First-principles data

1. ScB₂ (scandium diboride) (space group I4₁/amd, #141), (112) surface plane: r2SCAN work function φ 3.70 eV; vs observed: ScB2 (P6/mmm): work function 2.9 eV (Richardson constant 4.6 A/cm2K2)
2. Heusler Pd2HfSn (space group Fm-3m), (110) surface: PBEsol work function φ 4.34 eV
3. Ta3Ga2C2 (space group P-3m1), (0001) surface: r2SCAN work function φ 4.63 eV
4. NiIrSb2 (space group Pnnm), (010) surface, no spin: r²SCAN+rVV10 work function φ 4.86 eV
5. YC₇ (space group C2/m, #12), (001) surface plane: r²SCAN+D4 work function φ 3.31 eV
6. Al₂₀Zn₇Mo₉ (space group C2/m, #12), (301) surface plane: r2SCAN work function φ 4.44 eV
7. Cr₃O₅ (space group Cmcm, #63), (023) surface plane: r2SCAN work function φ 4.89 eV
8. Al₃Co₇ (space group C2/m, #12), (101) surface plane: r2SCAN work function φ 4.82 eV